First-principles data

Compound & Symmetry & Functional & Result & experiment \\
\hline
6H-SiC & P6₃mc & HSE06 & calculated direct band gap 4.12 eV & SiC (3C, F-43m): smallest direct gap 6.0 eV (298 K) \\
monoclinic Mn₇Fe₃ & P2₁ & r2SCAN & theoretical density 6.80 g cm⁻³; E_hull (compound itself excluded from the hull) 94 meV per atom; E_coh 3.57 eV/atom; electronic density of states at the Fermi level N(E_F) 0.71 per eV per atom & - \\
orthorhombic CuMg₁₄AlO₁₆ (010) surface & Pmmm & r2SCAN & surface energy γ 0.98 J m⁻² & - \\
cubic Ti₆PdZn & Pm3̄ & r2SCAN & theoretical density 5.92 g cm⁻³; E_hull (compound itself excluded from the hull) 10 meV per atom; E_coh 4.44 eV/atom; electronic density of states at the Fermi level N(E_F) 1.00 per eV per atom & - \\
Bi2Zr2O7 & Fd-3m & r2SCAN & magnetic moment per atom 0.00 μB per atom & - \\
tetragonal Mo₈ClF₄₇ (001) surface & I4mm & r2SCAN+rVV10 & surface energy γ 0.06 J m⁻² & - \\
monoclinic SrLaMnNbO₆ (113̄) surface & Pc & r2SCAN & surface energy γ 1.14 J m⁻² & - \\
1T-CrTe₂ & - & r2SCAN+U+rVV10 & atomic volume 26.3 Å³ per atom & - \\